First-principles data

Formula	Symmetry	Case	Theory	Formation energy [eV]
HgZnSSe	P3m1	neutral Zn vacancy (next to 3 S and 1 Se), 32-atom cell, from the pure elements	PBEsol	2.9